Simulation summary

| crystal | symmetry | method | average Ir-site bond length (8 nearest neighbors) [Å] |
|---|---|---|---|
| Co$_2$IrNiSi$_8$ | C2/m, no. 12 | r²SCAN | 2.437 |